r²SCAN run on tetragonal VRh8 (I4/mmm) finished: net magnetization = 0.0 μB/atom